Simulation summary

oxygen vacancy close to the interface between amorphous SiO2 and (-201) β-Ga2O3, 1.2 Å into the β-Ga2O3 from interface 2, at a site bonded to 3 Ga + 1 Si; HSE06 (remark: one site in one model; not converged with the cell's size; this method missed its lab check; includes rebonding); ΔQ (+2/0): 13.0 amu^½ Å
anatase O2Ti, nitrogen substitutional on oxygen, spin-polarized, total moment 1 μB at charge state +4 and 2 μB at charge state +3, not the lowest-energy structure but a metastable one at charge state +4; DD-r2SCAN (remark: it has rearranged away from the named sites; one charge is never the lowest (negative U)); ΔQ (+4/+3): 5.13 amu^½ Å; maximum displacement of any atom between the q = +4 and q = +3 geometries: 0.90 Å
4H-CSi, fluorine-carbon pair (F_C–C_Si), on a hexagonal Si lattice site and a quasi-cubic C lattice site, total spin moment 0 μB in the +1 charge state and 1 μB in the 0 charge state; HISS (remark: may be a broken-symmetry spin state); ΔQ (+1/0): 4.93 amu^½ Å; maximum displacement of any atom between the q = +1 and q = 0 geometries: 0.80 Å
α-quartz O2Si (P3221), phosphorus-carbon pair (P_Si–C_O), total magnetization (μB): 0 for q = +3, 1 for q = +2; HSE06 (remark: one charge is never the lowest (negative U); the pair isn't bound at some charges; an unsure charge correction); ΔQ (+3/+2): 9.09 amu^½ Å; maximum displacement of any atom between the q = +3 and q = +2 geometries: 0.81 Å
GaInO4Zn (P2/m), vacancy-tungsten pair (V_Ga–W_In), cation-ordered structure, In site coordinated by 6 O, average distance 2.19 Å, total magnetic moment 0 μB for q = 0 and 1 μB for q = -1, metastable configuration for q = 0; HSE06 (remark: the same atoms are lower as another defect); ΔQ (0/-1): 4.89 amu^½ Å; maximum displacement of any atom between the q = 0 and q = -1 geometries: 0.47 Å
interstitial C near the interface of SiO2 with the polar 4H-SiC faces, (0001) and (000-1), 2.1 Å into the amorphous SiO2 from interface 1, the Si face, (0001), of 4H-SiC against SiO2, bonded to 1 O at charge +2, bonded to 1 H + 1 O + 1 Si at charge -1; HSE06 (remark: one site in one model; a metastable level; its rebonding leaves an atom further out short of a bond; the defect moves or rebonds away from this site; its depth differs with its charge; this method missed its lab check; includes rebonding); ΔQ (+2/+1): 12.3 amu^½ Å
monoclinic HfO2 (P21/c), hydrogen-vacancy pair (H_i–V_Hf), total magnetization (μB): 1 for q = 0, 0 for q = -1; HSE06; ΔQ (0/-1): 3.48 amu^½ Å; maximum displacement of any atom between the q = 0 and q = -1 geometries: 0.15 Å
HfO4Zr (Pc), native oxygen interstitial, spin-polarized, total moment 0 μB at charge state +2 and 1 μB at charge state +1, not the lowest-energy structure but a metastable one at charge state +1; r2SCAN (remark: one charge is never the lowest (negative U)); ΔQ (+2/+1): 3.85 amu^½ Å; maximum displacement of any atom between the q = +2 and q = +1 geometries: 0.43 Å
monoclinic O2Zr (P21/c), arsenic substitutional on oxygen, 4-fold Zr-coordinated O site, mean distance 2.21 Å, total magnetic moment 1 μB for q = +4 and 0 μB for q = +3; HSE06 (remark: it has rearranged away from the named sites; one charge is never the lowest (negative U)); ΔQ (+4/+3): 1.99 amu^½ Å; maximum displacement of any atom between the q = +4 and q = +3 geometries: 0.10 Å
c-In2O3, oxygen-hydrogen pair (O_i–H_i), total magnetization (μB): 1 for q = 0, 0 for q = -1; HISS (remark: one charge is never the lowest (negative U)); ΔQ (0/-1): 4.41 amu^½ Å; maximum displacement of any atom between the q = 0 and q = -1 geometries: 0.24 Å
diamond cubic Si (Fd-3m), C on Si's site next to S on Si's site, net spin 1 μB at charge +1 and 0 μB at charge 0; r2SCAN; ΔQ (+1/0): 0.72 amu^½ Å; maximum displacement of any atom between the q = +1 and q = 0 geometries: 0.05 Å
wurtzite AlN (P63mc), carbon substitutional on aluminum, total magnetization (μB): 0 for q = +1, 1 for q = 0; r2SCAN; ΔQ (+1/0): 3.56 amu^½ Å; maximum displacement of any atom between the q = +1 and q = 0 geometries: 0.60 Å